DFT results

Cu$_2$TeS in #160; r²SCAN; mean Bader basin volume V$_{Bader}$ of Cu 14.3 Å3; mean Bader basin volume V$_{Bader}$ of Te 30.8 Å3; mean Bader basin volume V$_{Bader}$ of S 23.3 Å3
YScZr2P4 in P2/m; r²SCAN; mean Bader basin volume V$_{Bader}$ of Y 14.2 Å3; mean Bader basin volume V$_{Bader}$ of Sc 10.9 Å3; mean Bader basin volume V$_{Bader}$ of Zr 13.7 Å3; mean Bader basin volume V$_{Bader}$ of P 26.0 Å3
InK$_5$O$_4$ in #59; r²SCAN; mean Bader basin volume V$_{Bader}$ of K 21.0 Å3; mean Bader basin volume V$_{Bader}$ of In 17.7 Å3; mean Bader basin volume V$_{Bader}$ of O 20.6 Å3
HfTaCo in Ima2; r²SCAN; mean Bader basin volume V$_{Bader}$ of Hf 14.8 Å3; mean Bader basin volume V$_{Bader}$ of Ta 18.4 Å3; mean Bader basin volume V$_{Bader}$ of Co 15.8 Å3
Pt$_2$CoLa$_6$ in #14; r²SCAN; mean Bader basin volume V$_{Bader}$ of La 29.8 Å3; mean Bader basin volume V$_{Bader}$ of Co 23.5 Å3; mean Bader basin volume V$_{Bader}$ of Pt 35.9 Å3
Pt$_5$Ca$_2$Si$_3$ in #72; r²SCAN; mean Bader basin volume V$_{Bader}$ of Ca 12.8 Å3; mean Bader basin volume V$_{Bader}$ of Pt 23.9 Å3; mean Bader basin volume V$_{Bader}$ of Si 11.1 Å3
Sc8Co2In in C2/m; r²SCAN; mean Bader basin volume V$_{Bader}$ of Sc 15.3 Å3; mean Bader basin volume V$_{Bader}$ of Co 35.2 Å3; mean Bader basin volume V$_{Bader}$ of In 44.1 Å3
LaTlSiSe$_4$ in #11; r²SCAN+rVV10; mean Bader basin volume V$_{Bader}$ of Tl 30.8 Å3; mean Bader basin volume V$_{Bader}$ of La 22.1 Å3; mean Bader basin volume V$_{Bader}$ of Si 7.8 Å3; mean Bader basin volume V$_{Bader}$ of Se 34.2 Å3